the loss of one H atom from adsorbed BH$_3$ to the Mo(321) surface, leaving BH$_2$* and H* was studied in harmonic transition-state theory on r2SCAN+rVV10//rev-vdW-DF2 (remark: the same calculation in rev-vdW-DF2 missed its lab check on barriers), where its log10 of the forward rate constant in s⁻¹ at 200 °C equals 13.0, its log10 of the forward rate constant in s⁻¹ at 300 °C equals 13.1, its log10 of the forward rate constant in s⁻¹ at 400 °C equals 13.1, its common logarithm of the rate constant of the back reaction in s⁻¹ per site, at 300 °C and unit coverages equals 6.3 and its log10 of the reactive sticking probability at 300 °C equals 0.0.

Within r²SCAN, a platinum-on-nickel substitution (Pt$_\text{Ni}$) in nickel disilicide [Fm$\bar{3}$m] (remark: not checked against measurements) is found to have a defect relaxation volume of 9.6 Å^3, a formation energy sensitivity to equibiaxial tensile strain in the (001) plane, ∂E$_{form}$/∂ε of -60 meV/% and a slope of defect formation energy vs. axial tensile strain, uniaxial stress in the [100] direction of -18 meV/%.

Within r2SCAN+rVV10, the reaction H* + H* → H2(g) (recombinative desorption) at neighbouring atoms of two dimers in one row (Si-H and Si-H) on H-covered Si(001)-2×1, with one P atom in the nearest like top site that isn't bonded to the site (bare P (no H), cell area 2.36 nm²) is found to have a zero-point correction to the activation barrier of -0.10 eV and a ZPE correction to the reaction energy, with separated products as the final state of -0.16 eV.

A Ga atom (bonded to 5 O; 3.71 Å from the defect) at interstitial H (charge +1; as a hydroxyl; nearest metals Ga at 2.5 Å, Zn at 2.6 Å, Zn at 2.7 Å, In at 2.7 Å and Zn at 3.1 Å) in non-crystalline InGaZnO$_4$ was studied in HSE06 on r2SCAN geometries (remark: such values missed their lab check; a learned potential made the glass), where its ⁷¹Ga NMR quadrupolar coupling parameter C_Q equals 16.9 MHz.